First-principles data

Nb₅B₆ [#65] (cell chosen so that a < b) was studied in TASK (remark: not checked against measurements), where its SF, summed over both spins equals 24.2 Å⁻², its mean Fermi velocity vF equals 6.91 ×10⁵ m/s and its Fermi-level DOS per atom equals 0.255 states/(eV atom).
Lu2Au2In [P4/mbm] was studied in TASK (remark: not checked against measurements; the lattice has imaginary phonons at 295 K in one or more functionals), where its SF, summed over both spins equals 20.1 Å⁻², its mean Fermi velocity vF equals 6.86 ×10⁵ m/s and its Fermi-level DOS per atom equals 0.478 states/(eV atom).